Computed values

Within MACE-MPA-0+D3(BJ) (machine-learned potential), GaAl4As5 (Imm2) is found to have an elastic Debye temperature of 349.0 K. Within PET-MAD-S 1.6 (machine-learned potential), GaAlSb₂ (Cm) is found to have an elastic Debye temperature of 264.1 K.